Simulation summary

amorphous SiO₂ with 4.1 OH/nm², MoO2Cl2 adsorbed on a full inhibitor layer of butanoic acid (bound by nPrCOOH + OH* → C4H7O2* + H2O; 3.4 per nm²), less one molecule per cell,, 1.45 nm² cell | HSE06-D3(BJ)//r2SCAN+rVV10 (remark: not checked against measurements; one patch of a glass that a learned potential made; the slab has a lower form) | energy of molecular adsorption, with negative values meaning bound: -0.80 eV